DFT results

Crystal, Space group, System, Theory, Remark, Result
In3GaSb4, C2, "point defect V_{Sb}^× (site 2 of 2), 24 atoms per supercell", r²SCAN, -, mean density of states in a window of roughly ±0.4 eV centred on EF 0.396 states/eV per atom
SrI2, Pbca, "point defect Te_{I} (3-fold site), 1 of 16 replaced", DFT-LDA, "doubtful: differences from other cells or methods may come from unequal k-meshes, smearings or other settings", largest local magnetic moment (spin contribution) 0.337 μ_B
Ru2Al3, I4/mmm, "point defect Pd_{Ru}, 1 of 18 replaced", r²SCAN, -, mean density of states in a window of roughly ±0.4 eV centred on EF 0.254 states/eV per atom
SrPd2Sb, Pnma, "(001) surface, 9.5 Å film", HSE, -, vacuum work function 3.63 eV